Computed values

Compound; Space group; Method; Density of electronic states g(E) within roughly 0.4 eV on either side of the Fermi level [states/eV per atom]
Y2HfZrZn12; No. 187; DFT-PBEsol; 0.428